Simulation summary

r2SCAN+U run on Ba2LaWO6 (C2/m) finished: barium electric field gradient (Vzz) = -3.63 ×10²¹ V/m², ηQ(Ba) = 0.19, modulus of the barium nuclear quadrupole coupling e²Qq/h = 20.7 MHz, frequency of the uppermost Ba NQR line = 10.4 MHz, lanthanum electric field gradient (Vzz) = -6.50 ×10²¹ V/m², ηQ(La) = 0.76
DFT-r2SCAN run on Pb₈CdB₆O₁₈ (R3̄, rhombohedral) finished: cadmium electric field gradient (Vzz) = -5.11 ×10²¹ V/m², ηQ(Cd) = 0.00, boron electric field gradient (Vzz) = 2.64 ×10²¹ V/m², ηQ(B) = 0.02, modulus of the boron nuclear quadrupole coupling e²Qq/h = 2.59 MHz, frequency of the uppermost B NQR line = 1.29 MHz
DFT-r2SCAN run on RuSnTe (P2₁/c, monoclinic) finished: tin electric field gradient (Vzz) = -33.7 ×10²¹ V/m², ηQ(Sn) = 0.14, ruthenium electric field gradient (Vzz) = 12.6 ×10²¹ V/m², ηQ(Ru) = 0.92, modulus of the ruthenium nuclear quadrupole coupling e²Qq/h = 140 MHz, frequency of the uppermost Ru NQR line = 37.6 MHz
r2SCAN+U run on Fe₂CeBa₃O₈ (P3̄m1, trigonal) finished: iron electric field gradient (Vzz) = -9.06 ×10²¹ V/m², ηQ(Fe) = 0.00
DFT-r2SCAN run on Zr₂HfYP₄ (P2/m, monoclinic) finished: yttrium electric field gradient (Vzz) = -0.51 ×10²¹ V/m², ηQ(Y) = 0.32, hafnium electric field gradient (Vzz) = -3.55 ×10²¹ V/m², ηQ(Hf) = 0.37, modulus of the hafnium nuclear quadrupole coupling e²Qq/h = 289 MHz, frequency of the uppermost Hf NQR line = 61.1 MHz
DFT-r2SCAN run on AlZn₂O₂N (Cmc2₁, orthorhombic) finished: zinc electric field gradient (Vzz) = -5.98 ×10²¹ V/m², ηQ(Zn) = 0.30, modulus of the zinc nuclear quadrupole coupling e²Qq/h = 17.6 MHz, frequency of the uppermost Zn NQR line = 5.20 MHz, aluminum electric field gradient (Vzz) = -2.05 ×10²¹ V/m², ηQ(Al) = 0.73
r2SCAN+U run on GaCoTeO₆ (C2/c, monoclinic) finished: cobalt electric field gradient (Vzz) = 20.7 ×10²¹ V/m², ηQ(Co) = 0.06, modulus of the cobalt nuclear quadrupole coupling e²Qq/h = 210 MHz, frequency of the uppermost Co NQR line = 45.0 MHz, gallium electric field gradient (Vzz) = 2.34 ×10²¹ V/m², ηQ(Ga) = 0.13
DFT-r2SCAN run on InMn₄Ti₅ (P4/mmm, tetragonal) finished: indium electric field gradient (Vzz) = -1.94 ×10²¹ V/m², ηQ(In) = 0.00, modulus of the indium nuclear quadrupole coupling e²Qq/h = 36.2 MHz, frequency of the uppermost In NQR line = 6.04 MHz